Computed values

compound; symmetry; system; method; remark; result; observed
Ti2NbTe2; I4/mmm; on the lattice of Hf2NbTe2; r2SCAN+D3(BJ); -; density of states within about 0.2 eV of the Fermi energy 0.649 states/eV per atom; -
NbRb2CsSe3Te; Cm, no. 8; uniaxial [010] strain of +1%; HSE; -; theoretical electronic band gap 2.63 eV; -
ScB4N5; I-4m2, no. 119; -; SG4; without LO-TO splitting; highest phonon wavenumber at q = 0 (without LO–TO splitting) 1118 cm-1; -
stannite Cu2HgSnSe4; I-42m; +1% uniaxial strain along [110]; r²SCAN; -; theoretical electronic band gap 0.00 eV; unstrained Cu2HgSnSe4 (tetragonal, I-42m): band gap = 0.17 eV
Ru6MoTi; P4/mmm, no. 123; -; HSE; -; density of states within about 0.2 eV of the Fermi energy 0.863 states/eV per atom; -
Co4Ca4BCSi2; C2/m, no. 12; -; HISS; -; "density of states within about 0.4 eV of the Fermi energy 0.291 states/eV per atom; mixing energy relative to Ca2Co2CSi and Ca2Co2BSi in the Immm structure 4.969 meV per atom"; -
CaSrNI; P-3m1, no. 164; -; r²SCAN; -; cell volume per atom 24.8 Å3/atom; -
ZrTiGe; Ima2, no. 46; -; HSE; -; density of states within about 0.2 eV of the Fermi energy 0.389 states/eV per atom; -
ZnPb2Se3; Cc, no. 9; -; LDA; doubtful: it includes the strain energy of another functional's geometry; formation energy -0.38 eV per atom; -
Al4InPAs4; R3m, no. 160; uniaxial [0001] strain of +0.75%; GGA-PBEsol; doubtful; static k value 12.3; -
SnScAl2; P4/mmm, no. 123; constrained to the Mg2ScSn lattice; WC+SOC; doubtful; average electron speed at the Fermi level 5.516 10⁵ m/s; -
MgSnF6; Fm-3m; -; GGA-PBEsol; -; electron band mass 0.61 m_0; -
MoZr5N6; P-3m1, no. 164; -; r2SCAN+rVV10; -; formation energy -1.73 eV per atom; -
Cu2TlGaS4; I-4; -; MACE-MPA-0 (machine-learned potential); -; "elastic stiffness c44 33.31 GPa; Hill-averaged Poisson ratio 0.331; longitudinal wave speed cL in a polycrystal 4.216 km/s; transverse elastic wave velocity in the polycrystal 2.118 km/s; θD^el 256.6 K"; -
YAt3; Cmcm, no. 63; -; r2SCAN+D3(BJ); -; ω_max(Γ) of the simulation cell 167.9 cm-1; -
Al2SbBi; I-42d, no. 122; -; LDA; without LO-TO splitting; highest phonon wavenumber at q = 0 (without LO–TO splitting) 337 cm-1; -
Hg2Be3SSe4; R3m, no. 160; -; HISS; -; theoretical electronic band gap 1.15 eV; -
SnPtS2Te2; P2/m; -2.4% uniaxial strain along [100]; r2SCAN+D3(BJ); -; "length of lattice vector a 6.003 Å; length of lattice vector b 3.868 Å; lattice parameter c 6.587 Å; mass density 6.913 g cm⁻³; mean NN distance 2.534 Å; shortest Te–neighbor distance in the first coordination shell 2.687 Å"; -
Ru2TbB2; I4/mmm, no. 139; -; PBEsol+SOC; -; net magnetization 1.21 μ_B/atom; -
InAl3Mg2O8; Cm, no. 8; -; LDA; -; electron band mass 0.44 m_0; -
InAlK2Te4; I-42m, no. 121; -; BEEF-vdW; -; "harmonic mean of the directional hole effective masses 0.696 m_0; isotropic shear modulus μ (Hill approximation) 10.92 GPa; E_VRH 27.27 GPa; elastic stiffness c11 28.81 GPa; elastic stiffness c12 12.14 GPa"; -
Al3P2As; P3m1; +0.75% uniaxial strain along [1-100]; r²SCAN; -; mean transverse strain ε_trans -0.183 %; -
In2Ni3Ge; P6/mmm, no. 191; -2.4% (11-20) biaxial strain, out-of-plane dimension fixed; GGA-PBEsol; -; "mean NN distance 2.489 Å; shortest In–neighbor distance in the first coordination shell 2.591 Å; distance from indium to the furthest atom in its first coordination sphere 2.837 Å"; -
Hf2Si3C5; I-4m2, no. 119; -; MACE-MPA-0 (machine-learned potential); -; "elastic stiffness c44 37.09 GPa; Hill-averaged Poisson ratio 0.381; longitudinal wave speed cL in a polycrystal 5.999 km/s; transverse elastic wave velocity in the polycrystal 2.634 km/s; θD^el 381.5 K"; -
Ru2ZrHfP2; P-4m2, no. 115; -; GGA-PBEsol; -; compression modulus 176 GPa; -
CoRhTa; P6_3/mmc, no. 194; -; LDA; -; density of states within about 0.2 eV of the Fermi energy 0.926 states/eV per atom; -
Tl2AgAsTe2; I-4m2, no. 119; -; PET-MAD-S 1.6 (machine-learned potential); -; lowest optical-branch frequency at the BZ center (negative for an imaginary mode) 22.05 cm-1; -
NbZrCSi; P-3m1, no. 164; constrained to the ZrNbCGe lattice; r²SCAN; -; "phonon-limited in-plane resistivity ρab at 300 K 32.67 μΩ·cm; phonon contribution to the c-axis resistivity at 300 K 44.23 μΩ·cm; dimensionless electron–phonon coupling λel-ph 0.490; electron mean free path λ (300 K) 5.141 nm"; -
AlGa2InAs4; I-42m, no. 121; -; sX-LDA; -; cell volume per atom 23.3 Å3/atom; -
FeNbW; Imma, no. 74; -; GGA-PBEsol; without LO-TO splitting; highest phonon wavenumber at q = 0 (without LO–TO splitting) 371 cm-1; -
Al2YSc2N5; R3m, no. 160; +3% (0001) biaxial strain, out-of-plane dimension fixed; HISS; without LO-TO splitting; highest phonon wavenumber at q = 0 (without LO–TO splitting) 723 cm-1; -
Ca2Ir3Si; R-3m; -; LDA; -; theoretical electronic band gap 0.00 eV; -